surface-hydroxylated m-HfO₂(1̄11) (2.3 OH_t and 2.3 OH_br per nm²), surface Hf atom (bonded to 6 O, and to O of the adsorbate; 1.6 Å below the adsorbate-free surface's top heavy atom) beside the adsorbed product of the step O-GaEt2* + H2O → O-GaEt(OH)* + C2H6 (earlier: GaEt3 binds at O-H and loses Et as C2H6), coverage 0.76 × 10¹⁴ cm⁻² | r²SCAN ΔSCF on r²SCAN+rVV10 geometries (remark: its lab check passed, but had no case like this; its calibration, in a metal, may not carry over; the product may have lower forms; less sure for a transition metal in a compound) | Hf 4f7/2 binding energy (referenced to the vacuum level of the adsorbate-free surface, calibrated to one measured line) 21.48 eV